According to optB88-vdW, chromium monoboride [No. 62] has a N(E) within ~0.2 eV of EF of 0.843 states/eV per atom.
At the rVV10 level, VF2Cl2 [No. 13] (at 1.5 GPa) shows a N(E) within ~0.2 eV of EF of 0.697 states/eV per atom, a degree of spin polarisation around EF of 100 % and a max. atomic spin moment ms of 0.854 μ_B.